## Ag (Fm-3m), Cl migration by the interstitial mechanism
PBEsol + harmonic transition-state theory on rescaled r2SCAN geometries and vibrations results
remark: not checked against measurements; most of the impurity would be trapped at vacancies, so a measured diffusivity would be lower
log₁₀ D (D in m²/s) at 100 °C: -10.1
log₁₀ D (D in m²/s) at 400 °C: -8.5
log₁₀ D (D in m²/s) at 800 °C: -7.7
apparent activation energy of the diffusion coefficient at 400 °C: 0.28 eV
log10 D$_0$ (D$_0$ in m²/s, T = 400 °C): -6.4

## cubic W (Pm$\bar{3}$n, No. 223), interstitial S diffusion
r2SCAN + harmonic transition-state theory results
remark: not checked against measurements; most of the impurity would be trapped at vacancies, so a measured diffusivity would be lower
log₁₀ D (D in m²/s) at 100 °C: -17.7
log₁₀ D (D in m²/s) at 400 °C: -12.5
log₁₀ D (D in m²/s) at 800 °C: -10.1
apparent activation energy of the diffusion coefficient at 400 °C: 0.87 eV
log10 D$_0$ (D$_0$ in m²/s, T = 400 °C): -6.0